Q: What does hybrid DFT (HSE06) give for N on O's site next to Zr on Al's site in alpha-Al2O3 (R-3c) (remark: N_O–Zr_Al(+4) may not be converged; the host may rearrange around N_O–Zr_Al(+4))?
A: The association energy (N_O^3+ + Zr_Al^1+ → (N_O-Zr_Al)^4+, energy cost of separating the pair) is -0.41 eV.

Q: What does hybrid DFT (HSE06) give for carbon on the oxygen site neighboring tungsten on the hafnium site in baddeleyite-type hafnium(IV) oxide (remark: the host may rearrange around C_O–W_Hf(+8); C_O–W_Hf(+8) may not be converged; C_O–W_Hf can rearrange into a lower defect; the host may rearrange around C_O(+6); C_O(+6) may not be converged)?
A: The association energy (C_O^6+ + W_Hf^2+ → (C_O-W_Hf)^8+, energy cost of separating the pair) is -2.53 eV.

Task: estimate the PBE0 result for fluorine on the oxygen site neighboring hafnium on the zirconium site in m-zirconium(IV) oxide.
Answer: association energy (F_O^1+ + Hf_Zr^0 → (F_O-Hf_Zr)^1+, energy cost of separating the pair) 0.00 eV and association energy (F_O^0 + Hf_Zr^0 → (F_O-Hf_Zr)^0, energy cost of separating the pair) -0.02 eV

Q: What does hybrid DFT (HSE06) give for aluminum on the gallium site neighboring beryllium on the gallium site in beta-gallium sesquioxide (C2/m)?
A: The association energy (Fermi level at the host's own trapped hole's level, energy cost of separating the pair) is 0.01 eV, the association energy (Fermi level in the middle of the gap, energy cost of separating the pair) is -0.02 eV, the association energy (Fermi level at the conduction band minimum, energy cost of separating the pair) is -0.02 eV and the association energy (neutral defects, energy cost of separating the pair) is -0.01 eV.

Q: What does hybrid DFT (HSE06) give for iron on the gallium site neighboring an interstitial lithium atom in α-gallium mononitride?
A: The association energy (Fe_Ga^0 + Li_i^1+ → (Fe_Ga-Li_i)^1+, energy cost of separating the pair) is 0.04 eV and the association energy (Fe_Ga^1- + Li_i^1+ → (Fe_Ga-Li_i)^0, energy cost of separating the pair) is 0.79 eV.

Q: What does hybrid DFT (HSE06) give for beryllium on the silicon site neighboring magnesium on the silicon site in 4H-carborundum?
A: The association energy (Fermi level at the valence band maximum, energy cost of separating the pair) is 0.45 eV, the association energy (Fermi level in the middle of the gap, energy cost of separating the pair) is -0.79 eV and the association energy (neutral defects, energy cost of separating the pair) is 0.77 eV.

Task: estimate the hybrid DFT (HSE06) result for N on O's site next to interstitial Na in α-quartz SiO2 (P3221).
Answer: association energy (N_O^0 + Na_i^1+ → (N_O-Na_i)^1+, energy cost of separating the pair) 0.19 eV and association energy (N_O^1- + Na_i^1+ → (N_O-Na_i)^0, energy cost of separating the pair) 1.38 eV

Q: What does DFT (r2SCAN) give for fluorine on the oxygen site neighboring magnesium on the hafnium site in ordered Hf0.5Zr0.5O2 (Pc) (ordered alloy phase) (remark: the host may rearrange around F_O–Mg_Hf(+1); the host may rearrange around Mg_Hf(0))?
A: The association energy (F_O^1+ + Mg_Hf^0 → (F_O-Mg_Hf)^1+, energy cost of separating the pair) is 1.22 eV.